compound; space group; expt.; theory; bulk modulus [GPa]
Hf₃O₈Sn; P4̄3m; -; PBEsol; 230
Ag₆GeO₈Se; I4₁/amd; -; r2SCAN+rVV10; 85
Ti2NbO5N; P21/c; -; r2SCAN; 212
AsCsSb; I4̄; -; r2SCAN+rVV10; 12
Er₂HfS₅; C2/m; -; r2SCAN+rVV10; 48
GeO₃Ra; P2₁2₁2₁; -; r2SCAN; 53
As₄Co₄Na₃; I4̄3m; -; r2SCAN; 77
FeF2; Pa-3; FeF2 (rutile, P42/mnm): bulk modulus 99.6 GPa (isothermal, converted from adiabatic, ultrasonic); r2SCAN; 113
ordered Hg₀.₅Cd₀.₅I₂; P4̄m2; -; r2SCAN; 9
As₂PRu₃Ti₃; P6̄2m; -; r2SCAN+rVV10; 221
BMoO₃; P6₃22; -; r2SCAN+U; 192
Ba₂HgO₆Te; Fm3̄m; -; r2SCAN; 121